DFT results

crystal; symmetry; theory; result
La3VO5(OH)3; P21/m; r2SCAN+U; "shear modulus μ 41.5 GPa; tensile modulus 109 GPa; Poisson's ratio 0.31; theoretical density 5.27 g/cm^3; bulk modulus B 94.3 GPa; universal anisotropy index (5G_V/GR + KV/KR − 6) 0.43"
tetragonal Co4TiGe6; I-42m; r²SCAN; "Fermi-level DOS projected onto Ti 3d orbitals (per eV per Ti atom) 1.23; Fermi-level DOS projected onto Co 3d orbitals (per eV per Co atom) 0.67; Fermi-level DOS projected onto Ge 4s orbitals (per eV per Ge atom) 0.028; Fermi-level DOS projected onto Ge 4p orbitals (per eV per Ge atom) 0.18"
monoclinic Ga2RuLa8; C2/m; r²SCAN; "real dielectric function ε1(633 nm) -4.1; imaginary relative permittivity (2nk) at 633 nm 27"
orthorhombic Co3Rb2S4; Ibam; r2SCAN shifted to the HSE06 gap; "optical absorption edge at 1 μm⁻¹ (direct transitions only) 2.82 eV; theoretical absorption onset relative to the band gap 0.21 eV; optical absorption edge at 10 μm⁻¹ (direct transitions only) 2.82 eV; direct absorption coefficient at 589 nm 0.00 per μm; photovoltaic efficiency limit of a 0.5 μm film from direct optical transitions 6.2 %"